Computed values

## scheelite-type calcium molybdate in I41/a, tetragonal
DFT-PBEsol results
remark: doubtful
hole effective mass mh* harmonically averaged over directions: 2.106 m0

## Rb2CaMgSb2 in P-4m2, -0.5% uniaxial strain along [001]
DFT-r2SCAN results
remark: doubtful
hole effective mass mh* harmonically averaged over directions: 0.892 m0

## MgZnS2 in P3m1, trigonal
DFT-PBEsol results
hole effective mass mh* harmonically averaged over directions: 0.513 m0

## germanium dioxide in Pbca, orthorhombic
TPSS results
hole effective mass mh* harmonically averaged over directions: 4.574 m0

## sulfur trioxide in P21/c, monoclinic, sheared by +6.75% between the [001] and [010] axes
mBEEF results
hole effective mass mh* harmonically averaged over directions: 3.981 m0
50th-percentile optical transition energy: 11.53 eV

## C8H2Cl4O4 in C2/m, at 6 GPa
rVV10 results
hole effective mass mh* harmonically averaged over directions: 2.461 m0

## C2N2Se4 in P21/c, monoclinic
rVV10 results
hole effective mass mh* harmonically averaged over directions: 1.290 m0
VRH shear modulus G: 3.59 GPa
E_VRH: 9.75 GPa
Poisson's ratio νH in the Hill approximation: 0.359

## BaSrBi4O8 in Cm, monoclinic
r²SCAN+D3(BJ) results
remark: doubtful
hole effective mass mh* harmonically averaged over directions: 1.865 m0